DFT results

When ordered Ga0.2Al0.8As [Cm] is calculated with DFT (PBE) (remark: doubtful), the electron band mass is 0.33 m0.

When As2S2Se [I41md] is calculated with PBEsol+D3 (remark: doubtful: it relaxed to a cell whose proportions differ from the given one's by over 8%), the electron band mass is 1.19 m0.

When ordered ScAl0.25Ga0.75O3 [R3] is calculated with DFT (PBEsol), the electron band mass is 0.53 m0.

We ran PBE+D3(BJ) on Li2HgI4 [P-42m] and found that its electron band mass is 0.23 m0.

We ran DFT (PBEsol) on ordered Hf0.5Zr0.5SnS4 [C2/m] (remark: doubtful: the result may have an error that comes from the set-up or the analysis) and found that its electron band mass is 0.28 m0.

When GeBiSbTe4 [R3m] is calculated with rev-vdW-DF2, the electron band mass is 0.09 m0.

When a 2D sheet of ordered Sn0.5Ge0.5Se [P21/m] (1 ML) is calculated with rev-vdW-DF2, the electron band mass is 0.24 m0.

When a 2D sheet of Bi2Te2S [R3m] (layer count 2) is calculated with DFT (PBEsol), the electron band mass is 0.11 m0.

When a 2D sheet of ordered W0.5Mo0.5Se1.5Te0.5 [C2/m] (1 ML) is calculated with r²SCAN+D3(BJ), the electron band mass is 0.47 m0.

When Sb2Ge3O9 [P63/m] is calculated with rev-vdW-DF2, the electron band mass is 1.01 m0.

When ordered Ba2GeSe2Te1.5S0.5 [Pm] is calculated with DFT (PBEsol) (remark: doubtful), the electron band mass is 0.34 m0.

We ran DFT-LDA on MoSTe [Cm] (remark: doubtful) and found that its electron band mass is 0.65 m0.